First-principles data

Compound	Case	Theory	Remark	¹¹⁵In NQCC (C_Q) [MHz]
InGaZnO4 in the amorphous state	In atom (bonded to 5 O; 3.73 Å from the defect) at interstitial H (charge -1; as H on metal; nearest metals In at 1.8 Å, Zn at 2.0 Å, In at 2.2 Å, In at 2.7 Å and Zn at 2.8 Å)	LAK on r2SCAN geometries	such values missed their lab check, which had only other elements; a learned potential made the glass; usually not the lowest form at this charge	-133